| crystal | theory | remark | activation barrier from the adsorbed reactant [eV] |
|---|---|---|---|
| surface reaction AlH2Br* → AlH2* + Br* on the Al-terminated γ-TiAl(110) surface | rev-vdW-DF2 | this method missed its lab check; a bond is so stretched that an adsorbate may be little more than its pieces | 0.49 |